{"compound": "BaLaMn₂S₅", "space_group": "#123", "system": "+1.5% biaxial strain parallel to (001), zero out-of-plane strain", "method": "PBEsol+DMFT", "calculated electronic band gap [eV]": 0.00}
{"compound": "CO₂", "space_group": "#136", "method": "vdW-DF-cx", "calculated electronic band gap [eV]": 6.63}
{"compound": "perovskite RbCaH₃", "system": "+2.4% biaxial strain parallel to (001), zero out-of-plane strain", "method": "DFT (PBEsol)", "calculated electronic band gap [eV]": 3.07}
{"compound": "SnGeO₃", "space_group": "#63", "method": "hybrid DFT (HSE06)", "calculated electronic band gap [eV]": 1.12}
{"compound": "In₂S", "space_group": "#42", "method": "hybrid DFT (HSE06)", "calculated electronic band gap [eV]": 0.00}
{"compound": "ScVTa2O8", "space_group": "P2", "method": "hybrid DFT (HSE06)", "calculated electronic band gap [eV]": 2.88}
{"compound": "Nb2VSiGe5", "space_group": "C2", "method": "hybrid DFT (HSE06)", "calculated electronic band gap [eV]": 0.00}
{"compound": "Ca₃YPt₄", "space_group": "#139", "method": "optB88-vdW", "calculated electronic band gap [eV]": 0.00}